First-principles data

Compound, Case, Theory, Remark, Result
"zinc-blende ZnS(110), with one H2S for each top Zn, a third of them split into SH and H", "band of the Mo-Cl stretch of Cl bonded to Mo (mixed with the skeletal bend at Mo bonded to Cl, two O and S; one mode per cell) at the reacting site after the step S-H* + MoO2Cl2 → S-MoO2Cl* + HCl, 1.2 nm² cell", r2SCAN+rVV10, not checked against measurements; the product may have lower forms, infrared band strength per cell for out-of-plane polarisation 1.8 km/mol
β-Si3N4(0001) functionalized with NH2 at 6.0/nm² and NH at 6.0/nm², "band of the wag of NH2 bonded to Hf and Si (the higher in wavenumber of 2 such; one mode per cell) at the reacting site after the step N-H* + N-Hf(NH2)3* → (N)2Hf(NH2)2* + NH3 (earlier: HfCl4 binds at N-H and loses Cl as HCl, then NH3 replaces the grafted group's Cl with NH2, releasing HCl (three times)), 1.5 nm² cell", r2SCAN+rVV10, not checked against measurements; the product may have lower forms, infrared band strength per cell for out-of-plane polarisation 0.9 km/mol
hydroxylated α-Al2O3(0001) surface with 15.3 bridging OH groups per nm², "band of the O-H stretch of hydrogen-bonded OH bonded to two Al (the higher in wavenumber of 2 such; one mode per cell) at the reacting site before the step O-SiMe3* + AlMe3 → O-AlMe2* + SiMe4 (earlier: SiMe3(NMe2) binds at O-H and loses NMe2 as HNMe2), 1.4 nm² cell", PBEsol, "not checked against measurements; rough, from few k-points", sum of the two in-plane components of the infrared intensity per cell 110 km/mol
"hydroxylated monoclinic HfO2(-111), with 2.3 terminal OH and 2.3 bridging OH per nm²", "band of the bend of OH bonded to two Hf (the highest in wavenumber of 5 such; one mode per cell) at the reacting site before the step O-H* + RuCp2 → O-Ru(C5H5)* + CpH, 1.3 nm² cell", PBEsol, "not checked against measurements; rough, from few k-points", sum of the two in-plane components of the infrared intensity per cell 130 km/mol
bare Pt(111), "band of the antisymmetric Pt-O stretch of O bonded to three Pt (2 modes per cell) at the reacting site after the step RuO4 → RuO3* + O*, 1.1 nm² cell", r2SCAN+rVV10, not checked against measurements; the product may have lower forms, infrared band strength per cell for out-of-plane polarisation 0.0 km/mol
"Si0.5Ge0.5(100) dimer row with OH on Si and H on Ge in every dimer, alternating side to side", "band of the bend of GeH bonded to Ge and two Si (2 modes per cell) at the reacting site after the step O-H* + Hf(NMe2)4 → O-Hf(NMe2)3* + HNMe2, 1.2 nm² cell", PBEsol, not checked against measurements; one random arrangement of the alloy; the product may have lower forms, infrared band strength per cell for out-of-plane polarisation 0.3 km/mol
amorphous InGaZnO4 with 6.9 OH per nm², "band of the In-O stretch of OH bonded to In and Zn (mixed with the Al-O stretch of O bonded to Al, Ga and In; Ga-O stretch of O bonded to Al, Ga and In; 2 modes per cell) at the reacting site after the step O-H* + O-AlMe2* → (O)2AlMe* + CH4 (earlier: AlMe3 monomer binds at O-H and loses Me as CH4), 1.2 nm² cell", PBEsol, "not checked against measurements; one small patch, and a learned potential made the glass; another conformer than in r2SCAN+rVV10; the product may have lower forms", infrared band strength per cell for out-of-plane polarisation 28 km/mol
bare Ru(0001), "band of the umbrella of CH3 bonded to three Ru (one mode per cell) at the reacting site after the step InMe3 → InMe2* + Me*, 1.0 nm² cell", PBEsol, not checked against measurements; the product may have lower forms, infrared band strength per cell for out-of-plane polarisation 13 km/mol